crystal	case	theory	remark	result
vacuum-separated HfO₂ (011) slab containing 8 cation planes and constructed from the non-centrosymmetric orthorhombic structure (space group Pca2_1)	polar axis along c, each face with 1 extra O in peroxide form per 37 Å² surface cell	HSE06 on r2SCAN+rVV10 geometries	this method missed its lab check; it may have no barrier to the lower form; only metastable; the k-mesh can miss a band edge	ionisation energy from the bulk band edge (polarisation's positive face) 6.65 eV; bulk-referenced ionization potential of the negatively polarized surface 7.91 eV
vacuum-separated Hf₀.₅Zr₀.₅O₂ (010) slab containing 6 cation planes and constructed from the non-centrosymmetric orthorhombic structure (space group Pca2_1)	bare slab strained biaxially to +1.5%, with c as the polar axis and Hf planes alternating with Zr planes	HSE06 on r2SCAN+rVV10 geometries	this method missed its lab check; it may have no barrier to the lower form; only metastable; the k-mesh can miss a band edge	IP (bulk VBM, average of both sides) 8.59 eV
vacuum-separated ZrO₂ (101) slab containing 8 cation planes and constructed from the non-centrosymmetric orthorhombic structure (space group Pca2_1)	c as the polar axis, unpassivated	r2SCAN+rVV10	not checked against measurements; it may have no barrier to the lower form; only metastable; the k-mesh can miss a band edge	ionization energy at the positive polar face 4.94 eV; ionization potential (IP) of the negative polar face 6.62 eV; electron affinity (positive polarization face) 2.29 eV; E_vac − E_CBM at the negative polar face 3.97 eV; calculated bandgap energy (counting any surface states) 2.65 eV
free-standing slab model of the anatase (I41/amd) TiO₂ (001) surface containing 6 cation layers	2×2 surface unit cell, area 57 Å², H₂O adsorbed on both sides, 1 on each	one-shot HSE06 on r2SCAN+rVV10 orbitals and geometries	this method missed its lab check; sensitive to the arrangement of H; the k-mesh can miss a band edge	IP (bulk VBM, average of both sides) 7.78 eV